Calculated properties

When MoCu5 (Cmmm) is calculated with r2SCAN, the DOS within ~0.2 eV of EF is 0.498 states/eV per atom.

We ran r2SCAN on orthorhombic intermetallic MoIr₂Co (No. 63) ((001) in-plane biaxial strain of +1.5%) and found that its distance from Co to its farthest first-shell neighbor is 2.747 angstrom and its εzz (z normal to the (001) plane) is -1.038 %.

We ran r2SCAN+rVV10 on Pt3S2Se2Te2 (P3m1) (-1.5% uniaxial strain along [11-20]) and found that its average transverse strain is 1.204 %.

When tetragonal intermetallic RuCrIr₆ (No. 123) is calculated with PBEsol (remark: not the ground state), the mean atomic volume is 14 Å³/atom.

When LaIrPdSb2 (P4/nmm) is calculated with vdW-DF2, the DOS within ~0.2 eV of EF is 0.441 states/eV per atom.

We ran PET-OMat-S (machine-learned potential) on GdNiPd3In (R3m) and found that its E_form is -0.6 eV atom⁻¹.

When orthorhombic tantalum tin selenide Ta₂SnSe₄ (No. 44) ((100) in-plane biaxial strain of +2.4%) is calculated with r2SCAN, the distance from Sn to its farthest first-shell neighbor is 3.432 angstrom and the εzz (z normal to the (100) plane) is -0.698 %.

When orthorhombic CSe₂ (No. 64) (1.5 GPa) is calculated with HSE06, the calculated smallest valence-to-conduction band gap at the same k-point is 2.390 eV.